First-principles data

With r2SCAN+rVV10, we obtain for Hf$_{0.5}$Zr$_{0.5}$O$_{2}$ with the tetragonal P42/nmc structure (polar-phase (001) in-plane lattice, ε$_{∥}$ = 0%, this phase in its lowest-energy epitaxial orientation, single quasirandom Hf$_{16}$Zr$_{16}$O$_{64}$ supercell) a density of 8.273 g/cm³ and an effective polar phonon frequency ω$_{eff}$ of 169 cm^-1.

Calculations on the CoCl⁺ + O + 2e⁻ channel in electron ionization of gaseous CoOCl with r2SCAN-D4//ωB97X-D3(BJ) (remark: not checked against measurements) yield an E$_{th}$ (thermochemical, 0 K) of 13.49 eV.

With HSE06 on r2SCAN+rVV10 geometries, we obtain for a slab model of the orthorhombic Pbcn ZrO$_{2}$ (100) surface (free-standing, 6 cation layers) (indexed with a = 5.0 Å, b = 5.6 Å, c = 5.2 Å, clean slab biaxially strained by +1.5%) (remark: this method missed its lab check; the Pbcn crystal isn't quite a minimum; the k-mesh can miss a band edge) an ionization energy from the bulk VBM averaged over both surfaces of 8.55 eV.

With r²SCAN, we obtain for a 2D Ga$_{2}$S$_{3}$ monolayer of the α-In$_{2}$Se$_{3}$ structure type (at +1% biaxial strain, in a form with sixfold metals and the middle anion centred (AbCaB), on the polar form's lattice) (remark: not checked against measurements) an energy measured from that of the polar configuration of 538.00 meV per 5-atom cell.